Within LDA, Zr5S2 (C2/c) is found to have a D(E) averaged from about 0.4 eV below to about 0.4 eV above EF of 0.738 states/eV per atom.

Within BEEF-vdW, Zr2Ta3C5 (I4/mmm) is found to have a D(E) averaged from about 0.4 eV below to about 0.4 eV above EF of 0.287 states/eV per atom.

Within rVV10, TaW3S2Se6 (Pmm2) is found to have a D(E) averaged from about 0.4 eV below to about 0.4 eV above EF of 0.350 states/eV per atom.

Pd on the Rh site (Pd(Rh)) (next to 2 Cu, 6 Mg and 6 Rh) in Mg5Rh6Cu (C2/m) (1/12 substitution) was studied in HSE06, where its D(E) averaged from about 0.4 eV below to about 0.4 eV above EF equals 0.450 states/eV per atom.

In on the Pd site (In(Pd)) in PdCuZn2 (P4/mmm) (1/8 substitution) was studied in BEEF-vdW, where its D(E) averaged from about 0.4 eV below to about 0.4 eV above EF equals 0.314 states/eV per atom.

Within HLE17, a neutral missing Pd atom (v(Pd)) (next to 10 Pd and 2 Pt) in Pt2Pd7 (P-31m) (27-atom supercell) is found to have a D(E) averaged from about 0.4 eV below to about 0.4 eV above EF of 1.686 states/eV per atom.

Within PBEsol, a neutral missing Pd atom (v(Pd)) (6-fold site) in Sr3Pd7In2 (C2/m) (36-atom supercell) is found to have a D(E) averaged from about 0.4 eV below to about 0.4 eV above EF of 0.441 states/eV per atom.

Within HSE06, Ag on the Al site (Ag(Al)) (next to 3 C) in Al8C3N4 (R-3m) (1/24 substitution) is found to have a D(E) averaged from about 0.4 eV below to about 0.4 eV above EF of 0.101 states/eV per atom.